Computed values

Crystal, Space group, Case, Theory, Volume [Å³/atom]
BaAs2O6, C2/c, -0.75% uniaxial strain parallel to [001], DFT-r2SCAN, 14.2
CrF6, R-3, +0.75% (11-20) biaxial strain, DFT (LDA), 10.9
NaCuZrTe3, Cmcm, -, SevenNet-0 (machine-learned potential), 27.3
VTi5C6, C2/m, +0.75% biaxial strain in the (100) plane, DFT-PBEsol, 9.8
TiPdAu6, C2/m, -, DFT-r2SCAN, 16.9
CoCrSb, Pnma, -, DFT-PBEsol, 14.6
TiCo6Si5, Cmmm, 6 GPa, MACE-MPA-0 (machine-learned potential), 10.7
Na3Sr3Sb2Bi, P-62m, -, revM06, 31.8